Q: What does DFT (r2SCAN) give for NbW₂Si₆ in #21?
A: The free-carrier plasma energy without interband screening is 2.96 eV, the minimum unscreened plasma energy over polarizations is 2.24 eV, the opaque-surface solar absorptance α_sol is 51 %, the luminous transmittance T_lum for a 10 nm thin film is 16 %, the hyperbolic spectral bandwidth Δ(ħω) is 0.22 eV and the mean imaginary dielectric constant ε₂ due to interband transitions at wavelengths of 800 to 2500 nm is 11.

Q: What does DFT (r2SCAN) give for ScNi₂Ge₃ in #139?
A: The free-carrier plasma energy without interband screening is 4.30 eV, the minimum unscreened plasma energy over polarizations is 3.67 eV, the lowest bulk plasmon energy is 16.97 eV, the opaque-surface solar absorptance α_sol is 43 %, the luminous transmittance T_lum for a 10 nm thin film is 24 % and the hyperbolic spectral bandwidth Δ(ħω) is 0.00 eV.